Computed values

compound  space group  functional  result
Ni4BaAs2  R-3m  r2SCAN  ε″ (interband, 3 eV) 7.3; ε″ (interband, 5 eV) 7.7
Mg2Sc4Y  Cmmm  r2SCAN  L* 77; CIELAB a* 3; CIELAB b* 6; metric chroma C*ab 6
NaCrCO7S  P2_1  r2SCAN+U  heat of formation -1.8 eV atom⁻¹
SrNp2N4  I41/amd  r2SCAN  in-plane (ab) electron effective mass 4.1 m_0; electron effective mass me* along the c direction 2.8 m_0
PdH2I4  P-1  r2SCAN with spin–orbit coupling  SOC-induced valence-band spin splitting 0.00 meV; valence-band spin-splitting constant 0.00 eV Å; spin splitting ΔCB 0.00 meV; k-linear conduction-band spin-splitting coefficient 0.00 eV Å
GaSc2CaO  P4/mmm  r2SCAN  bare intraband plasma frequency ħω_p 2.84 eV; smallest principal Drude plasma energy ħω_p 2.29 eV; energy of the lowest-lying plasmon 0.63 eV; width of the transparent region above the plasmon frequency 0.01 eV; αs (opaque sample) 50 %; visible transmittance T_vis at a film thickness of 10 nm 25 %
FeSeO4F  P-1  r2SCAN+U  heat of formation -1.3 eV atom⁻¹
C5H6OS2  P2_1/c  r2SCAN+rVV10  splitting of the top two valence bands 0.00 eV
MnCu3LiSe4  P-43m  r2SCAN  local magnetic moment on Cu -0.16 Bohr magnetons; local magnetic moment on Mn 3.64 Bohr magnetons; local magnetic moment on Se -0.08 Bohr magnetons
Ba2MgMo4O22Se4  P1  r2SCAN+U shifted to the HSE06 gap  RI (long-wavelength limit) 2.04; high-frequency dielectric constant ε∞ 4.16; n at 589 nm 2.13; birefringence in the long-wavelength limit 0.062; optical birefringence at 589 nm 0.046; E_onset (direct absorption, α = 1/μm) 2.33 eV
PuLa2K3S6  C2/m  r2SCAN+rVV10  net magnetization 0.4 Bohr magnetons per atom
Ni6CaB4  P-3m1  r2SCAN  nearest-neighbour spacing d(B–B) 1.76 Å; shortest Ni–B distance 2.01 Å; shortest Ca–Ni distance 3.04 Å